* tetragonal Nb5Te2 in #139, +2% biaxial strain in (001), no Poisson relaxation: rev-vdW-DF2 density of states N(E) averaged over approximately EF ± 0.2 eV 0.883 states/eV per atom, average in-plane stress (tensile positive) 4.886 GPa
* tetragonal V2Ir3Ag in #123: PET-OMAD-S (machine-learned potential) Voigt–Reuss–Hill shear modulus 86.67 GPa, isotropic Young's modulus in the Voigt–Reuss–Hill (VRH) scheme 231.5 GPa, elastic stiffness constant C11 405.5 GPa, elastic stiffness constant C12 114.3 GPa, elastic stiffness constant C13 191.9 GPa, elastic stiffness constant C33 305.4 GPa